Simulation summary

Zr3PdPt2In2Ga(011) surface in No. 38, terminated by a half-occupied layer of In over Pt; r2SCAN meta-GGA; vacuum work function: 4.5 eV
ordered CdSn0.5Si0.5As2 in No. 82, vacant cadmium site, site 2c at 0 0.5 0.25; r²SCAN+rVV10 with HSE06 band edges (remark: further charges may be stable); zero-phonon line (ZPL) for electron capture at q = +2: 0.60 eV; lattice relaxation energy for electron capture by the +2 charge state: 0.29 eV; mean energy of the phonons coupled to electron capture by a center of charge +2: 15 meV; lower limit of the Huang-Rhys parameter for electron capture at q = +2: 19.6; classical activation energy for non-radiative electron capture by a centre of charge +2: 0.08 eV; PL band maximum ħω_max for radiative capture of a CBM electron in charge state +2: 0.30 eV
SrCaZnAs2 in Cmc21, (010) surface, ending in Sr over As; r²SCAN+rVV10; perpendicular relaxation of the outermost strontium atoms away from the slab's central plane: -0.23 Å
CaIrIn2Ga2 in Pmma, (100) surface, ending in half a plane of Ga over In; r2SCAN meta-GGA; isotropic part of the surface stress tensor (positive for tension): -0.2 N/m
calcium diselenite in No. 61, chlorine on the oxygen site, site 8c at 0.1 0.52 0.18; HSE06 hybrid DFT; (1+/0) CTL above the VBM: 2.40 eV; (1+/0) CTL below the CBM: 2.50 eV; (0/1-) CTL above the VBM: 2.95 eV; (0/1-) CTL below the CBM: 1.95 eV
ordered Cd0.8Zn0.2Se in No. 160, vacant zinc site; r²SCAN+rVV10 with HSE06 band edges; (2+/0) CTL above the VBM: 0.28 eV; (2+/0) CTL below the CBM: 1.29 eV; (1-/2-) CTL above the VBM: 0.83 eV; (1-/2-) CTL below the CBM: 0.74 eV
indium nitrate in No. 9, fluorine on the oxygen site, site 4a at 0.04 0.33 0.81, in equilibrium with the phases into which the crystal would decompose; r²SCAN with HSE06 band edges; defect formation enthalpy with the Fermi energy at midgap: 1.79 eV
wurtz-stannite AgCd2GaS4, europium on the cadmium site; r²SCAN with HSE06 band edges; (1+/0) CTL above the VBM: 0.86 eV; (1+/0) CTL below the CBM: 1.36 eV
ordered W0.5Mo0.5TeSe in No. 187, tellurium-on-selenium antisite, in the growth that favours it most; r²SCAN+rVV10 with HSE06 band edges; E_f(q = 0, EF = E_VBM): -0.04 eV
Mg2Al2S5 in No. 164, nitrogen on the sulfur site, site 2d at 1/3 2/3 0.39; r²SCAN+rVV10 with HSE06 band edges (remark: further charges may be stable); (0/1-) CTL above the VBM: 0.59 eV; (0/1-) CTL below the CBM: 2.35 eV
pyrite-type magnesium ditelluride(100) surface in No. 205, terminated by Te over Mg, from the bulk band edges; r²SCAN+rVV10; VBM depth below vacuum: 5.3 eV
BiInSe3 in No. 36, vacant selenium site, site 4a at 0 0.08 0.34; HSE06 hybrid DFT (remark: further charges may be stable); (2+/0) CTL above the VBM: 1.16 eV; (2+/0) CTL below the CBM: 0.33 eV
Zr5Ge3N in P63/mcm, (0001) surface, ending in half a plane of Zr2N over Zr3Ge3; r2SCAN meta-GGA; specific surface energy: 1.9 J m⁻²
alpha-alumina in No. 167, hydrogen–lanthanum complex (H_i–La_Al); r2SCAN meta-GGA (remark: the host may rearrange around La_Al–H_i(+3)); pair binding energy (> 0 is attractive) for (La_Al–H_i)^{3+} formed from La_Al^{2+} + H_i^{1+}: -0.31 eV
MgMoO4·H2O in No. 2, molybdenum-on-magnesium antisite; HSE06 hybrid DFT; (2+/1+) CTL above the VBM: 2.51 eV; (2+/1+) CTL below the CBM: 3.18 eV; (1+/0) CTL above the VBM: 4.80 eV; (1+/0) CTL below the CBM: 0.89 eV; (0/1-) CTL above the VBM: 5.44 eV; (0/1-) CTL below the CBM: 0.25 eV
CsKZrS3 in No. 15, nitrogen on the sulfur site, site 8f at 0.22 0.04 0.5; DD-RSH-CAM (remark: further charges may be stable); (3+/1+) CTL above the VBM: 0.95 eV; (3+/1+) CTL below the CBM: 3.07 eV; (1+/1-) CTL above the VBM: 1.72 eV; (1+/1-) CTL below the CBM: 2.30 eV